Simulation summary

When HfSnSe4 (P-3m1) is calculated with optB88-vdW, the GH is 19.62 GPa, the polycrystalline Young's modulus (Hill) is 49.18 GPa, the C11 is 110.8 GPa, the C12 is 26.25 GPa and the C13 is 11.65 GPa.
When Hg5S4Se (I-4m2) is calculated with Stillinger-Weber (force field), the GH is 22.94 GPa, the polycrystalline Young's modulus (Hill) is 61.53 GPa, the C11 is 98.27 GPa, the C12 is 42.61 GPa, the C13 is 53.13 GPa and the C33 is 87.39 GPa.
We ran PET-OMat-S (machine-learned potential) on Li2TaAsO6 (P4/m) and found that its GH is 111.4 GPa, its polycrystalline Young's modulus (Hill) is 271.9 GPa, its C11 is 275.4 GPa, its C12 is 123.6 GPa, its C13 is 59.22 GPa and its C33 is 433.0 GPa.
When Bi2FeAlO6 (R3) is calculated with MACE-MPA-0 (machine-learned potential), the GH is 48.39 GPa, the polycrystalline Young's modulus (Hill) is 125.8 GPa, the C11 is 220.6 GPa, the C12 is 106.3 GPa, the C13 is 38.17 GPa and the C33 is 164.8 GPa.
We ran MACE-MPA-0 (machine-learned potential) on fluorite-type PtGa2 (Fm-3m) (on the lattice of PtAl2) and found that its GH is 16.06 GPa, its polycrystalline Young's modulus (Hill) is 45.99 GPa, its C11 is 125.7 GPa, its C12 is 105.8 GPa and its C44 is 22.18 GPa.
When Mg3CdTe4 (P-43m) is calculated with GGA-PBEsol, the GH is 12.18 GPa, the polycrystalline Young's modulus (Hill) is 33.01 GPa, the C11 is 47.62 GPa, the C12 is 32.90 GPa and the C44 is 17.08 GPa.
We ran GGA-PBEsol on MgZn5STe5 (P3m1) (on the lattice of CdZn5STe5) and found that its GH is 19.97 GPa, its polycrystalline Young's modulus (Hill) is 52.64 GPa, its C11 is 75.91 GPa, its C12 is 35.63 GPa and its C13 is 28.64 GPa.
When GaAlSb2 (P3m1) is calculated with GGA-PBEsol, the GH is 29.13 GPa, the polycrystalline Young's modulus (Hill) is 73.79 GPa, the C11 is 95.92 GPa, the C12 is 35.03 GPa, the C13 is 24.95 GPa and the C33 is 112.0 GPa.